Computed values

When Co at the Zr position in zirconium pentatelluride (ZrTe5) in Cmcm, orthorhombic (1 in 6) is calculated with optB88-vdW (remark: doubtful: the moment doesn't fit the electron count, so bands are partly filled on this k-mesh), the cell spin magnetic moment is 3.5 Bohr magnetons and the highest spin magnetic moment among all atomic sites is 1.997 Bohr magnetons.